HfSe₃ [No. 11], -2% biaxial strain in the (001) plane by TASK -> median of the energy distribution of optical transitions 4.975 eV
ScSnIO6 [P312] by DFT-LDA -> median of the energy distribution of optical transitions 5.270 eV
RuO₄ [No. 15], -1.5% uniaxial strain along [100] by r²SCAN+D3(BJ) -> median of the energy distribution of optical transitions 4.672 eV, E_strained − E_unstrained 0.459 meV per atom, stress along the uniaxial loading direction (positive for tension) -0.461 GPa
Sc3SbSe2Te4 [Pm] by r²SCAN+D3(BJ) -> median of the energy distribution of optical transitions 3.252 eV
ZnGeP₂ [No. 31] by sX-LDA -> median of the energy distribution of optical transitions 4.120 eV
AgLiSiSSe₂ [No. 4] by GGA-PBEsol -> median of the energy distribution of optical transitions 5.085 eV
Li2AgF3 [P-3m1], at 4.5 GPa by DFT-LDA -> median of the energy distribution of optical transitions 8.386 eV
Mg4ZnS5 [R-3m], on the lattice of Mg4ZnSe5 by r2SCAN meta-GGA -> median of the energy distribution of optical transitions 6.281 eV
InNbP2O8 [C2/m] by Hartree-Fock -> median of the energy distribution of optical transitions 16.27 eV
ordered GeTe₀.₅S₁.₅ [No. 5], +1% uniaxial strain along [010] by r2SCAN meta-GGA -> median of the energy distribution of optical transitions 5.216 eV, E_strained − E_unstrained 0.143 meV per atom, stress along the uniaxial loading direction (positive for tension) 0.256 GPa
Sn₂Al₂AgLiSe₈ [No. 44] by r2SCAN meta-GGA -> median of the energy distribution of optical transitions 4.695 eV
CaHF [No. 216] by SCAN+rVV10 -> median of the energy distribution of optical transitions 9.312 eV